Simulation summary

Task: estimate the r²SCAN result for As$_3$Nd$_2$Sb$_2$Zn$_4$ (R-3m).
Answer: cell volume per atom 24.7 A^3/atom

Q: What does r2SCAN+U give for Al$_3$Co$_3$Cr$_2$O$_{12}$ (R-3)?
A: The cell volume per atom is 8.8 A^3/atom.